DFT results

[r²SCAN] trigonal KRhS2 [P-3m1]: calculated density = 4.231 g/cm3, mean nearest-neighbor separation = 2.595 Å, length of lattice vector a = 3.657 Å, c = 6.986 Å, mean K-site bond distance (CN = 8) = 3.228 Å
[r²SCAN] monoclinic AlScIn2N4 [P2/m]: calculated density = 6.564 g/cm3, mean nearest-neighbor separation = 2.192 Å, length of lattice vector a = 5.489 Å, lattice parameter b = 3.180 Å, c = 5.495 Å, β angle of the conventional unit cell = 109.4 °
[PBEsol] rhombohedral MgGa2 [R-3m]: calculated density = 4.330 g/cm3, mean nearest-neighbor separation = 2.646 Å, length of lattice vector a = 4.004 Å, c = 13.57 Å, mean Ga-site bond distance (CN = 7) = 2.732 Å
[r²SCAN] RaSrPd2O6 [P3m1]: calculated density = 6.863 g/cm3, mean nearest-neighbor separation = 2.142 Å, length of lattice vector a = 5.713 Å, c = 5.328 Å, Ra–neighbour distance averaged over the 9 closest atoms = 2.877 Å, Sr–neighbour distance averaged over the 9 closest atoms = 2.834 Å
[r²SCAN] orthorhombic Ti3MoRu2 [Cmmm]: calculated density = 8.262 g/cm3, mean nearest-neighbor separation = 2.654 Å, length of lattice vector a = 4.379 Å, lattice parameter b = 13.23 Å, c = 3.065 Å, mean radius of the first coordination shell around the titanium site = 2.765 Å
[r²SCAN] monoclinic KLiCdO2 [C2/m]: calculated density = 4.147 g/cm3, mean nearest-neighbor separation = 2.160 Å, length of lattice vector a = 11.49 Å, lattice parameter b = 3.559 Å, c = 7.581 Å, β angle of the conventional unit cell = 100.3 °
[PBEsol] monoclinic Sr2CaCo3Si6 [C2/m]: calculated density = 4.390 g/cm3, mean nearest-neighbor separation = 2.500 Å, length of lattice vector a = 6.700 Å, lattice parameter b = 11.60 Å, c = 5.894 Å, β angle of the conventional unit cell = 112.2 °
[r²SCAN] Pd2In [Fd-3m]: calculated density = 10.26 g/cm3, mean nearest-neighbor separation = 2.809 Å, length of lattice vector a = 7.514 Å, mean Pd-site bond distance (CN = 6) = 2.657 Å
[r²SCAN] monoclinic GaAl2As2Bi [Cm]: calculated density = 5.215 g/cm3, mean nearest-neighbor separation = 2.503 Å, length of lattice vector a = 13.81 Å, lattice parameter b = 4.169 Å, c = 5.894 Å, β angle of the conventional unit cell = 115.2 °
[r²SCAN] Ti2Cr3Mo [R-3m]: calculated density = 6.810 g/cm3, mean nearest-neighbor separation = 2.596 Å, length of lattice vector a = 4.894 Å, c = 12.26 Å, Cr–neighbour distance averaged over the 6 closest atoms = 2.460 Å, Mo–neighbour distance averaged over the 6 closest atoms = 2.484 Å
[r²SCAN] tetragonal Fe7NiN2 [I4/mmm]: calculated density = 7.346 g/cm3, mean nearest-neighbor separation = 2.031 Å, c = 7.394 Å, mean Ni-site bond distance (CN = 2) = 1.825 Å
[r²SCAN] tetragonal Au2AgZn [P4/mmm]: calculated density = 14.27 g/cm3, mean nearest-neighbor separation = 2.755 Å
[r²SCAN] Au2AgCu [P4/mmm]: calculated density = 14.72 g/cm3, mean nearest-neighbor separation = 2.727 Å, length of lattice vector a = 2.924 Å, c = 7.459 Å, mean Cu-site bond distance (CN = 12) = 2.752 Å
[r²SCAN] C14 Be2W: calculated density = 10.75 g/cm3, mean nearest-neighbor separation = 2.330 Å, length of lattice vector a = 4.441 Å, c = 7.304 Å, mean W-site bond distance (CN = 16) = 2.636 Å; vs measured: density = 10.744 g/cm³ (X-ray density), a = 4.446, c = 7.289 Å (MgZn2 type (C14), X-ray diffraction)
[r²SCAN] K4Pt2SeS3 [C2]: calculated density = 4.812 g/cm3, mean nearest-neighbor separation = 2.730 Å, length of lattice vector a = 10.17 Å, lattice parameter b = 7.188 Å, c = 7.305 Å, β angle of the conventional unit cell = 111.1 °
[PBEsol] monoclinic AuGe2 [C2/c] (remark: doubtful): calculated density = 10.40 g/cm3